Compound  Symmetry  Case  Functional  Remark  Result
GeF2O3S2  P3121  -  rev-vdW-DF2  -  hole eff. mass (directional harmonic avg.) 1.271 m_0
tetragonal Ag1 Au3 In5  I$\bar{4}$m2  -  SCAN+rVV10  -  reflectance R at λ = 589 nm 65.24 %; optical constant n at 589 nm 2.066; k at 589 nm 3.791; optical constant n at 193 nm 0.794; k at 193 nm 1.587
orthorhombic Co2 In1 Sr2  Immm  spins ferromagnetic  r²SCAN  -  density of states N(E) averaged over approximately E$_{F}$ ± 0.4 eV 0.602 states/eV per atom; degree of spin polarisation around E$_{F}$ -26.45 %; maximum site-projected spin moment 1.925 Bohr magnetons
La4Zn4InSn3  Pm  -  HSE  -  volume per atom 26 Å³/atom
orthorhombic Ag1 Au2 Pb1  Cmc2$_{1}$  -2.25% biaxial strain in the (100) plane  GGA-PBEsol  -  average in-plane stress (σ$_{xx}$ + σ$_{yy}$)/2 (tensile > 0) -0.278 GPa
hexagonal Al1 C2 Ti1 W2  P6$_{3}$/mmc  -1.5% biaxial strain in the (0001) plane  r²SCAN  -  lattice constant a 2.937 Å; length of lattice vector c 19.06 Å; crystallographic density D$_{x}$ 10.88 g/cc; mean nearest-neighbor separation 2.229 Å; distance from titanium to the closest atom in its first coordination shell 2.131 Å; longest center-to-vertex distance in the Ti coordination polyhedron 2.131 Å
tetragonal Al3 Hf5  I4/mcm  -  PET-OMat-S (machine-learned potential)  -  heat of formation -0.3 eV/atom
orthorhombic Si5 Sn1  Cmmm  -  MACE-MPA-0 (machine-learned potential)  doubtful: it relaxed to a cell whose proportions differ from the given one's by over 8%  volume per atom 18 Å³/atom
monoclinic C2 Ta1 Zr3  C2/m  -  r²SCAN  -  density of states N(E) averaged over approximately E$_{F}$ ± 0.4 eV 0.557 states/eV per atom
SbN9  R-3  at 0.5 GPa  HSE12s  -  absorption edge at α = 10 μm⁻¹ 4.594 eV; reflectance R at λ = 589 nm 14.02 %; optical constant n at 589 nm 2.197; k at 589 nm 0.000; optical constant n at 193 nm 2.055; k at 193 nm 1.244
monoclinic Ba1 O3 Sr2  C2/m  -  MACE-MPA-0 (machine-learned potential)  -  heat of formation -2.7 eV/atom
V3NbMn4  Pmmm  -  r²SCAN  -  calculated band-gap energy 0.0 eV